Calculated properties

Q: What does r2SCAN+rVV10 give for Rb2La2PaS6 (C2/m)?
A: The energy above the ground-state hull is 42 meV/atom, the E$_{coh}$ is 5.32 eV/atom, the mass density is 4.09 g/cm³ and the formation energy with SOC is -2.096 eV/atom.